Computed values

La$_{7}$In in Fm-3m, #225 by DFT-HSE06 -> mean atomic volume 35.2 Å^3/atom
Au$_{8}$OF$_{6}$ in R-3, #148 by DFT-r2SCAN -> mean atomic volume 15.6 Å^3/atom
In6P3AsSb2 in P3m1 by HISS -> theoretical E$_{g}$ 0.23 eV
TaAlCu4 in F-43m by DFT-PBEsol (remark: without LO-TO splitting) -> ω$_{max}$(Γ) 377 cm^-1
Rh$_{2}$PtCuAl$_{4}$ in C222, #21 by MACE-MPA-0 (machine-learned potential) -> formation energy per atom -0.84 eV per atom
CaIn$_{2}$Se$_{4}$ in I422, #97 by PET-OMAD-S (machine-learned potential) -> formation energy per atom -0.88 eV per atom
MgCd$_{5}$S$_{2}$Te$_{4}$ in P3m1, #156, at a pressure of 3 GPa by evGW0@PBEsol -> theoretical direct band gap 0.972 eV
ScAu4 in I4/m, +2.4% uniaxial strain along [110], other dimensions held by DFT-r2SCAN -> mean nearest-neighbor separation 2.899 angstrom, min. Au–1NN distance 2.891 angstrom, maximum distance from Au to its first-shell neighbors 3.084 angstrom
Ta$_{2}$ZrTiN$_{4}$ in P3m1, #156 by vdW-DF3-opt2 -> mean atomic volume 10.6 Å^3/atom
Ti$_{2}$HfC in P6$_{3}$/mmc, #194 by OFR2 -> mean atomic volume 15.1 Å^3/atom
Ta3Mo in Cmcm by DFT-HSE06 -> theoretical E$_{g}$ 0.00 eV
Ba$_{2}$ZnSeO$_{6}$ in Fm-3m, #225 by B1WC -> theoretical direct band gap 1.228 eV
KAg$_{2}$RhF$_{6}$ in R-3, #148, using the RbAg$_{2}$RhF$_{6}$ cell parameters by sX-LDA -> theoretical direct band gap 4.253 eV
WMnIrRh in I-4m2, #119 by DFT-r2SCAN (remark: not the ground state) -> lowest optical phonon frequency at Γ (imaginary shown as negative) 135.2 cm^-1
Rb$_{2}$CrBr$_{4}$ in I4/mmm, #139 by DFT-r2SCAN -> crystal density 3.791 g/cm3, mean nearest-neighbor separation 2.859 angstrom, a-axis lattice constant 5.332 angstrom, cell length c 16.72 angstrom, first-shell ⟨d⟩ at the Br site 2.643 angstrom
Zn4O3S in I-42m, at 4 GPa by DFT-PBEsol (remark: doubtful) -> ε(0) 10.3